According to r2SCAN meta-GGA, Sc₃Ni₂Zn₉ (Immm, orthorhombic) has an electric field gradient Vzz at Ni of 1.66 ×10²¹ V/m², an EFG asymmetry (Ni) of 0.11, an unsigned quadrupole coupling constant (QCC) of Ni of 6.49 MHz and a highest Ni NQR frequency of 3.25 MHz.
According to r2SCAN meta-GGA, CdSnGeO5 (C2/c) has an electric field gradient Vzz at Cd of 16.8 ×10²¹ V/m², an EFG asymmetry (Cd) of 0.69, an electric field gradient Vzz at Sn of -11.5 ×10²¹ V/m², an EFG asymmetry (Sn) of 0.25, an electric field gradient Vzz at Ge of -2.87 ×10²¹ V/m² and an EFG asymmetry (Ge) of 0.90.
At the r2SCAN meta-GGA level, Sr₆N₃Cl₂F (P3̄m1, trigonal) shows an electric field gradient Vzz at Cl of 1.98 ×10²¹ V/m², an EFG asymmetry (Cl) of 0.00, an unsigned quadrupole coupling constant (QCC) of Cl of 3.91 MHz, a highest Cl NQR frequency of 1.96 MHz, an electric field gradient Vzz at F of -1.23 ×10²¹ V/m² and an EFG asymmetry (F) of 0.00.
At the r²SCAN+rVV10 level, (HCl)₂(Br₂) (P1̄, triclinic) shows an electric field gradient Vzz at H of 2.21 ×10²¹ V/m², an EFG asymmetry (H) of 0.03, an unsigned quadrupole coupling constant (QCC) of H of 0.153 MHz, a highest H NQR frequency of 0.116 MHz, an electric field gradient Vzz at Br of 101 ×10²¹ V/m² and an EFG asymmetry (Br) of 0.12.